First-principles data

compound, space group, method, result
LaCuSnS3, Pnma, r2SCAN, electron effective mass along b 0.23 m0; electron effective mass along the a axis 0.93 m0; effective electron mass in the c direction 1.2 m0
orthorhombic Ag1 Ge1 Li1 O3, Pnma, r2SCAN, effective electron mass in the c direction 0.27 m0; electron effective mass along b 0.51 m0; electron effective mass along the a axis 0.61 m0
monoclinic Ba3 Bi2 S7, C2/m, r2SCAN+rVV10, electron mass 11° off the [101] direction 0.49 m0; electron effective mass along b 0.80 m0; electron mass 10° off the [10−1] direction 2.1 m0
hexagonal Ba4 Br6 O1, P63mc, r2SCAN+rVV10, in-plane (ab) electron effective mass 0.62 m0; effective electron mass in the c direction 0.49 m0